First-principles data

ZrSiO4 [I41/amd], +1.5% biaxial strain in the (100) plane, other dimensions held by PET-OMAD-S (machine-learned potential) -> energy relative to the unstrained cell 8.291 meV/atom, mean in-plane stress, positive in tension 7.807 GPa
LiBiI₄ [C2/m] by DFT-PBE -> mean electron effective mass 0.41 electron masses
Cd4HgTe5 [P3m1] by PET-MAD-S 1.6 (machine-learned potential) (remark: without LO-TO splitting) -> highest zone-center phonon frequency 159 cm⁻¹
MgHgZnS₃ [P3m1] by DFT-PBE (remark: doubtful: so small a gap may close between the k-points) -> theoretical band gap 0.06 eV